Simulation summary

When the hydrogen-vacancy pair (H_{i}–V_{In}) in InP (indium monophosphide) (charge -2, C3v symmetry, local vibrational mode: the highest of 3, mainly a stretch of P-H) is calculated with r2SCAN meta-GGA, the mode kinetic energy fraction on the defect H is 0.97, the fractional contribution to the mode kinetic energy from a P neighbour 1.42 Å away from the H of the defect is 0.03 and the angle between ⟨111⟩ and the displacement of the defect H atom is 0 deg.
We ran HSE06 on r²SCAN geometries on an O atom (bonded to 2 In, 1 Ga and 1 Zn; 3.52 Å from the defect) at an O vacancy holding two H (charge +2; as one H on metal and a hydroxyl; the missing O was bonded to 2 Ga and 1 Zn; nearest metals Ga at 2.0 Å, Zn at 2.1 Å, Ga at 2.5 Å, Ga at 3.1 Å and In at 3.4 Å) in amorphous InGaZnO4 (remark: such values missed their lab check; a learned potential made the glass) and found that its C_Q(¹⁷O) is 2.72 MHz.
When the reaction O-H* + Ru(acac)3 → O-Ru(acac)2* + Hacac (Ru(acac)3 = tris(acetylacetonato)ruthenium) on native oxide of molybdenum, modeled as amorphous MoO3 with 4.1 OH per nm² (A = 1.46 nm² per cell) is calculated with rev-vdW-DF2//r²SCAN+rVV10 (remark: not checked against measurements; one patch of a glass that a learned potential made), the reaction energy including product desorption, relative to the separated reactants is -1.03 eV.
When the gas-phase ion-pair formation e⁻ + EtNH2 → CH2NH2⁺ + CH3⁻ + e⁻ (parent molecule: ethylamine) is calculated with PBE0-D3(BJ)//ωB97X-D3(BJ) (remark: not checked against measurements), the 0 K thermochemical limit for the reaction is 9.83 eV.